Calculated properties

transition-state theory on rev-vdW-DF2//r2SCAN+rVV10 (no better than guessing on published processes) run on bare Ru(0001) versus amorphous SiO2 with 4.1 OH per nm², initial uptake of tricarbonyl(trimethylenemethane)ruthenium after the inhibitor N,N-dimethylaniline (100 Pa; a layer with a one-molecule gap in each cell wherever it stays), precursor at 10 Pa (remark: this method missed its lab check on sticking probabilities; first steps on ideal surfaces, not a film's selectivity; one patch of a glass that a learned potential made; the limits are for a further step that takes 1 s or no time; the reference surface relaxed to a lower form; the slab has a lower form; this approach missed its lab check on selectivity; uptake on Ru(0001) may be too high) finished: lower limit of the common logarithm of the Ru(0001)-to-SiO₂ uptake-rate ratio at 250 °C = 7.9, lower limit of the common logarithm of the Ru(0001)-to-SiO₂ uptake-rate ratio at 350 °C = 7.5, upper bound of log_10(r_Ru(0001)/r_SiO₂), r = uptake rate, at 250 °C = 10.3, upper bound of log_10(r_Ru(0001)/r_SiO₂), r = uptake rate, at 350 °C = 11.6